monoclinic CrMnB8 [C2/m, No. 12], (100) slab, film 5.4 angstroms in thickness by MACE-MPA-0 (machine-learned potential) → surface energy per unit area 3.47 J m⁻²
trigonal TiMoS2Se2 [P3m1, No. 156], Cl substituting for S (next to 3 Mo), on 1 of 8 sublattice sites by GFN1-xTB (tight binding) (remark: doubtful: it relaxed to a cell whose proportions differ from the given one's by over 8%) → DOS near EF (about ±0.4 eV) 0.356 states/eV per atom
Tl [P63/mmc], In substituting for Tl, 1 in 36 by PBE+D3(BJ) (remark: doubtful: it includes the strain energy of another functional's geometry) → ΔE_sub 0.05 eV
orthorhombic AuCuCd2Pb2 [F222, No. 22] by PET-MAD-S 1.6 (machine-learned potential) → lowest zone-center optical phonon frequency (negative if imaginary) 37.70 1/cm